Compound	Symmetry	Functional	Result
MgMo3S4	P-1	DFT-r2SCAN	occupation n_4d per Mo atom 5.2; mean energy of the filled molybdenum 4d states measured from the valence band edge -2.63 eV; occupation n_3p per S atom 4.7; mean energy of the filled sulfur 3p states measured from the valence band edge -4.11 eV
Ca5Au2Sn	I4/mcm	DFT-r2SCAN	occupation n_5d per Au atom 9.8; occupied Au 5d band center relative to the Fermi level -4.87 eV; occupation n_5s per Sn atom 1.8; occupied Sn 5s band center relative to the Fermi level -7.09 eV; occupation n_5p per Sn atom 4.4; occupied Sn 5p band center relative to the Fermi level -1.66 eV
Ga4MgLa5	P4/mmm, tetragonal	DFT-r2SCAN	occupation n_4p per Ga atom 1.9; occupied Ga 4p band center relative to the Fermi level -1.45 eV
ZnLa2Ca	P4/mmm, tetragonal	DFT-r2SCAN	occupation n_5d per La atom 2.6; occupied La 5d band center relative to the Fermi level -1.23 eV; occupation n_4f per La atom 0.1; occupied La 4f band center relative to the Fermi level -0.85 eV; occupation n_3d per Zn atom 9.9; occupied Zn 3d band center relative to the Fermi level -7.21 eV
SnPbCd2K4	Amm2, orthorhombic	DFT-r2SCAN	occupation n_6p per Pb atom 3.9; mean energy of the filled lead 6p states measured from the valence band edge -1.10 eV; occupation n_5s per Sn atom 1.7; mean energy of the filled tin 5s states measured from the valence band edge -6.47 eV; occupation n_5p per Sn atom 3.9; mean energy of the filled tin 5p states measured from the valence band edge -1.14 eV
HgCuSeBr	Pmma, orthorhombic	r2SCAN+rVV10	occupation n_4p per Br atom 5.6; mean energy of the filled bromine 4p states measured from the valence band edge -3.32 eV
Ga7Ta3	C2/m, monoclinic	DFT-r2SCAN	occupation n_5d per Ta atom 4.3; occupied Ta 5d band center relative to the Fermi level -2.91 eV; occupation n_4s per Ga atom 1.0; occupied Ga 4s band center relative to the Fermi level -7.40 eV; occupation n_4p per Ga atom 2.1; occupied Ga 4p band center relative to the Fermi level -4.72 eV
C7H5FN3S4	P-42_1m, tetragonal	r2SCAN+rVV10	occupation n_3p per S atom 3.6; mean energy of the filled sulfur 3p states measured from the valence band edge -5.01 eV; occupation n_2p per F atom 5.0; mean energy of the filled fluorine 2p states measured from the valence band edge -8.06 eV